With PBE, we obtain for ThCr2Si2-type Ni$_2$CeAs$_2$ a net spin moment of 0.20 μB per atom.

Calculations on CoRh in P6$_3$/mmc with PBEsol yield a V/N of 12.2 Å3/atom.

With PBE+D3(BJ), we obtain for the ordered Mg$_{0.5}$Cd$_{0.5}$S(11$\bar{2}$0) surface in P3m1 (d$_{slab}$ = 4.1 Å) an E$_{vac}$ − E$_{CBM}$ of 3.52 eV.

With PBE+D4, we obtain for an ultrathin sheet of SbPO$_4$ in P2$_1$/m (N = 2 layers) a cleaving energy of 0.78 J m⁻².

Calculations on diamond cubic Si in Fd-3m with PET-OMat-S (machine-learned potential) yield an aggregate compressional wave velocity V$_P$ of 8.523 km/s, a polycrystalline transverse sound velocity of 5.110 km/s and a θ$_D$^el of 615.8 K. When it is measured, the longitudinal speed of sound is 8600 m/s, the transverse speed of sound is 5.84 km/s (approximate) and the Debye temperature is 647 K.

With PBE, we obtain for the SnCuNi$_2$(100) surface in Ama2 (d$_{slab}$ = 4.2 Å) (remark: doubtful) a density of states N(E) averaged over approximately E$_F$ ± 0.2 eV of 0.635 states/eV per atom.

With PET-MAD-S 1.6 (machine-learned potential), we obtain for a neutral Pt-on-Al antisite (6-fold site) in Pt2Al3 in P-3m1 (under -0.8% of biaxial strain in the (0001) plane, 45-atom cell, Al-rich) a defect formation enthalpy ΔH$_f$ of 4.44 eV.

Calculations on HfN in I4/mmm (+0.75% biaxial strain in the (001) plane) with PBEsol yield a density of states N(E) averaged over approximately E$_F$ ± 0.4 eV of 0.305 states/eV per atom.

Calculations on GeSi9 in R3m with GFN1-xTB (tight binding) yield a VRH shear modulus G of 45.39 GPa, an E$_{VRH}$ of 115.2 GPa, an elastic modulus C$_{11}$ of 150.7 GPa and an elastic modulus C$_{12}$ of 53.46 GPa.

With PBEsol, we obtain for the YP(001) surface in Fm$\bar{3}$m (d$_{slab}$ = 16.8 Å) a work function Φ of 4.19 eV.

Calculations on substitutional palladium on the nickel site (PdNi) (next to 1 Ge, 6 Ni and 6 Si) in ordered NiGe$_{0.25}$Si$_{0.75}$ in R3 (12.5% Pd-doped) with PBEsol yield a density of states N(E) averaged over approximately E$_F$ ± 0.4 eV of 0.395 states/eV per atom.

Calculations on the fcc Ni(111) surface (d$_{slab}$ = 4.1 Å) with PBE yield a work function Φ of 5.01 eV. Experimentally, it has a work function of 5.2 eV ((111) face).

Calculations on the (100) surface of KNiFeAs2 in I-4m2 (5.7 Å film) with PBE (remark: doubtful) yield a theoretical band-gap energy of 0.00 eV.

Calculations on Ce substituting for Si in willemite-II Si3N4 in I-43d (1 in 24) with r2SCAN+D3(BJ) yield a substitution energy E$_{sub}$ of 1.93 eV.

With PBE, we obtain for defect chalcopyrite Al$_2$ZnSe$_4$ a cell length a of 5.630 Å and a c lattice constant of 10.99 Å. Experiment gives it a = 5.5 Å (chalcopyrite type).

With PBE+D3, we obtain for the Al$_3$PAs$_2$(100) surface in I$\bar{4}$m2 (d$_{slab}$ = 4.0 Å) an ionisation energy of 5.67 eV.

Calculations on the (001) facet of lime (CaO) (d$_{slab}$ = 7.2 Å) with PBEsol yield an ionisation energy of 4.09 eV.

Calculations on ScLuY$_2$O$_6$ in R3 with MACE-MPA-0 (machine-learned potential) yield a VRH shear modulus G of 70.26 GPa, an E$_{VRH}$ of 181.7 GPa, a highest Γ-point phonon frequency of the simulation cell of 593.3 1/cm, a mixing energy relative to YLuO$_3$ and YScO$_3$ in the R3c structure of 5.298 meV atom⁻¹, a Voigt-Reuss-Hill Poisson ratio ν$_{VRH}$ of 0.293 and an aggregate compressional wave velocity V$_P$ of 6.338 km/s.

Calculations on substitutional arsenic on the sulfur site (AsS) (site 1 of 4) in Mo$_3$TaS$_8$ in P$\bar{6}$m2 (1 out of 24) with PET-MAD-S 1.6 (machine-learned potential) (remark: doubtful: it includes the strain energy of another functional's geometry) yield a substitution energy E$_{sub}$ of 2.29 eV.

Calculations on the CuCo$_2$(11$\bar{2}$0) surface in P$\bar{3}$m1 (d$_{slab}$ = 6.2 Å) with PBEsol yield a net spin moment of 1.13 μB per atom.

Calculations on Ti4MoN5 in C2/m with PBEsol yield a density of states N(E) averaged over approximately E$_F$ ± 0.2 eV of 0.376 states/eV per atom, a VRH shear modulus G of 176.4 GPa and an E$_{VRH}$ of 444.7 GPa.

Calculations on PdNiGeSi in Pmc21 with PBE (remark: doubtful: it includes the strain energy of another functional's geometry) yield a ΔE$_f$ of -0.35 eV per atom.

With r2SCAN, we obtain for the wolframite NbInO$_4$(001) surface (d$_{slab}$ = 7.7 Å) an ionisation energy of 6.86 eV.

With LDA, we obtain for Al1 As1 Ga1 In2 Sb3 in Pm, monoclinic a mean nearest-neighbour (NN) distance of arsenic for a coordination number of 4 of 2.586 Å and a mean nearest-neighbour (NN) distance of antimony for a coordination number of 4 of 2.704 Å.